Computed values

α-quartz SiO2(0001) with 9.7 geminal silanols per nm², after replacing 6.3 OH per nm² by F, reaction OH(surface) + 1/2 F2(g) → F(surface) + 1/2 O2(g) + 1/2 H2(g), 1.44 nm² cell by r2SCAN+rVV10 (remark: not checked against measurements) => mean reaction energy (from zero up to this coverage) -0.53 eV
amorphous HfO₂ with 2.5 oxygen atoms per nm² of its clean surface exchanged for chlorine at 2 Cl per O, reaction O(surface) + 2 HCl(g) → 2 Cl(surface) + H2O(g), 1.20 nm² slab cell by HSE06//r2SCAN+rVV10 (remark: not checked against measurements; a rebuilt layer, which a real surface needn't reach; one patch of a glass that a learned potential made) => mean reaction energy (from zero up to this coverage) -1.82 eV, mean reaction energy (from 0.8 per nm² up to this coverage) -1.45 eV
initially clean cubic TaN(100) after adsorption of 2.6 Cl atoms per nm², reaction HCl(g) → Cl(surface) + 1/2 H2(g), 0.77 nm² slab cell by rev-vdW-DF2//r2SCAN+rVV10 (remark: not checked against measurements; the starting surface has a lower form) => mean reaction energy (from zero up to this coverage) -1.91 eV
AlN(10-10), with one OH on each top Al and one H on each top N, after adsorbing 6.5 HF per nm², reaction HF(g) → HF(surface, split or whole), 0.93 nm² cell by HSE06//r2SCAN+rVV10 (remark: not checked against measurements; a rebuilt layer, which a real surface needn't reach; the starting surface has a lower form) => mean reaction energy (from zero up to this coverage) -1.89 eV, mean reaction energy (from 4.3 per nm² up to this coverage) -1.63 eV
initially bare Pt(111), after adsorbing 11.2 H per nm², reaction 1/2 H2(g) → H(surface), 0.80 nm² cell by r2SCAN+rVV10 (remark: this method missed its lab check; r2SCAN+rVV10's magnetism here may be an artefact) => mean reaction energy (from zero up to this coverage) -0.51 eV, mean reaction energy (from 7.5 per nm² up to this coverage) -0.43 eV
clean Mo(110) surface after uptake of 14.3 Br atoms/nm², reaction Br(g) → Br(surface), 0.84 nm² slab cell by rev-vdW-DF2//r2SCAN+rVV10 (remark: r2SCAN+rVV10 missed its lab check; a rebuilt layer, which a real surface needn't reach) => mean reaction energy (from zero up to this coverage) -2.87 eV
clean Ir(111) surface after uptake of 1.3 N atoms/nm², reaction NH3(g) → N(surface) + 3/2 H2(g), 0.76 nm² slab cell by rev-vdW-DF2//r2SCAN+rVV10 (remark: r2SCAN+rVV10 missed its lab check) => mean reaction energy (from zero up to this coverage) 0.55 eV
clean Cu(110) surface after uptake of 11.2 O atoms/nm², reaction 1/2 O2(g) → O(surface), 0.72 nm² slab cell by r2SCAN+rVV10 (remark: this method missed its lab check; a rebuilt layer, which a real surface needn't reach; r2SCAN+rVV10's magnetism here may be an artefact) => mean reaction energy (from zero up to this coverage) -1.87 eV, mean reaction energy (from 8.4 per nm² up to this coverage) -1.21 eV
initially bare Si0.5Ge0.5(100), with buckled dimers (p(2×2)), after adsorbing 3.3 Br per nm², reaction Br(g) → Br(surface), 1.23 nm² slab cell by RPBE//r2SCAN+rVV10 (remark: r2SCAN+rVV10 missed its lab check on metals; one random arrangement of the alloy) => mean reaction energy (from zero up to this coverage) -2.90 eV
TiO₂ (anatase) (101) surface, clean before treatment, with O loss of 3.4 atoms/nm² compensated by 2 F per lost O, reaction O(surface) + F2(g) → 2 F(surface) + 1/2 O2(g), 1.16 nm² slab cell by RPBE//r2SCAN+rVV10 (remark: not checked against measurements) => mean reaction energy (from zero up to this coverage) -4.09 eV
clean Ru(0001) surface after uptake of 1.3 F atoms/nm², reaction 1/2 F2(g) → F(surface), 0.76 nm² slab cell by RPBE//r2SCAN+rVV10 (remark: r2SCAN+rVV10 missed its lab check) => mean reaction energy (from zero up to this coverage) -2.74 eV
bare buckled-dimer Si(100), p(2×2) cell, following hydrogen adsorption to 10.2 × 10¹⁴ cm⁻², reaction 1/2 H2(g) → H(surface), 1.18 nm² slab cell by HSE06//r2SCAN+rVV10 (remark: r2SCAN+rVV10 missed its lab check on metals; a rebuilt layer, which a real surface needn't reach) => mean reaction energy (from zero up to this coverage) -0.75 eV, mean reaction energy (from 8.5 per nm² up to this coverage) -0.10 eV
initially bare bixbyite Y2O3(111), after replacing 3.1 O per nm² by 2 Cl each, reaction O(surface) + 2 HCl(g) → 2 Cl(surface) + H2O(g), 1.94 nm² cell by HSE06//r2SCAN+rVV10 (remark: not checked against measurements; a rebuilt layer, which a real surface needn't reach) => mean reaction energy (from zero up to this coverage) -2.90 eV, mean reaction energy (from 1.5 per nm² up to this coverage) -2.31 eV
bare buckled-dimer Ge(100), p(2×2) cell, following hydrogen adsorption to 12.5 × 10¹⁴ cm⁻², reaction H(g) → H(surface), 1.28 nm² slab cell by HSE06//r2SCAN+rVV10 (remark: r2SCAN+rVV10 missed its lab check on metals; a rebuilt layer, which a real surface needn't reach) => mean reaction energy (from zero up to this coverage) -2.54 eV
clean Al(110) surface after uptake of 26.7 H atoms/nm², reaction 1/2 H2(g) → H(surface), 0.90 nm² slab cell by r2SCAN+rVV10 (remark: this method missed its lab check; a rebuilt layer, which a real surface needn't reach) => mean reaction energy (from zero up to this coverage) -0.04 eV, mean reaction energy (from 17.8 per nm² up to this coverage) -0.12 eV
hydroxylated m-ZrO₂(-111) [4.5 bridging OH nm⁻², 3.0 OH nm⁻² → Br], reaction OH(surface) + 1/2 Br2(g) → Br(surface) + 1/2 O2(g) + 1/2 H2(g), 1.33 nm² slab cell by rev-vdW-DF2//r2SCAN+rVV10 (remark: not checked against measurements) => mean reaction energy (from zero up to this coverage) 1.50 eV
F-substituted hydroxylated hexagonal La₂O₃(0001) (rearranged OH termination, 10.0 OH replaced per nm²), reaction OH(surface) + 1/2 F2(g) → F(surface) + 1/2 O2(g) + 1/2 H2(g), 1.20 nm² slab cell by rev-vdW-DF2//r2SCAN+rVV10 (remark: not checked against measurements; a rebuilt layer, which a real surface needn't reach) => mean reaction energy (from zero up to this coverage) -1.03 eV
initially bare TiN(100), after replacing 1.4 N per nm² by O, reaction N(surface) + 1/2 O2(g) → O(surface) + 1/2 N2(g), 0.71 nm² cell by rev-vdW-DF2//r2SCAN+rVV10 (remark: not checked against measurements) => mean reaction energy (from zero up to this coverage) -2.15 eV
initially clean RuAl(110) after adsorption of 23.9 H atoms per nm², reaction 1/2 H2(g) → H(surface), 1.00 nm² slab cell by r2SCAN+rVV10 (remark: this method missed its lab check; r2SCAN+rVV10's magnetism here may be an artefact) => mean reaction energy (from zero up to this coverage) -0.53 eV, mean reaction energy (from 16.0 per nm² up to this coverage) -0.28 eV
(10-10) face of β-Si₃N₄, initially adsorbate-free, following HCl uptake of 1.5 molecules/nm², reaction HCl(g) → HCl(surface, split or whole), 1.32 nm² slab cell by rev-vdW-DF2//r2SCAN+rVV10 (remark: not checked against measurements; a rebuilt layer, which a real surface needn't reach) => mean reaction energy (from zero up to this coverage) -4.08 eV, mean reaction energy (from 0.8 per nm² up to this coverage) -4.18 eV
initially clean (10-10) facet of wurtzite-phase ZnO with HF adsorbed to an areal density of 0.7 × 10¹⁴ cm⁻², reaction HF(g) → HF(surface, split or whole), 1.34 nm² slab cell by RPBE//r2SCAN+rVV10 (remark: not checked against measurements) => mean reaction energy (from zero up to this coverage) -1.09 eV
initially clean InP(110) after adsorption of 2.7 Cl atoms per nm², reaction 1/2 Cl2(g) → Cl(surface), 1.47 nm² slab cell by rev-vdW-DF2//r2SCAN+rVV10 (remark: r2SCAN+rVV10 missed its lab check on metals; a rebuilt layer, which a real surface needn't reach) => mean reaction energy (from zero up to this coverage) -1.72 eV, mean reaction energy (from 1.4 per nm² up to this coverage) -1.89 eV
hydroxylated α-Al2O3(0001), with 15.3 bridging OH per nm², after replacing 5.1 OH per nm² by Br, reaction OH(surface) + HBr(g) → Br(surface) + H2O(g), 1.37 nm² cell by r2SCAN+rVV10 (remark: not checked against measurements; a rebuilt layer, which a real surface needn't reach) => mean reaction energy (from zero up to this coverage) 0.47 eV, mean reaction energy (from 0.7 per nm² up to this coverage) 0.49 eV